Formula  Symmetry  Method  ΔEf [eV/atom]
Mn3CoN4  Pm-3m, no. 221  r²SCAN  -0.38
HgCuAgGeSe4  I-4, no. 82  r²SCAN+rVV10  -0.25
HgAg2SiO4  Fmm2, no. 42  r²SCAN  -1.22
Al3Ir2Mn  P-3m1, no. 164  r²SCAN  -0.79
HfZrIr2Sb2  P-4m2  r²SCAN  -1.08
VNb9  R-3m, no. 166  r²SCAN  0.01
Ni3CuO7  P-1, no. 2  r²SCAN  -0.86
GaGeSbO6  P42nm  r²SCAN  -1.81
AlBe16Pd4Li3  R3m, no. 160  r²SCAN  -0.30
ScTi3S4  P-6m2  r²SCAN  -1.71
AlIr2Ge2  P3m1, no. 156  r²SCAN+rVV10  -0.42
PtPbS3  Pnma, no. 62  r²SCAN+rVV10  -0.51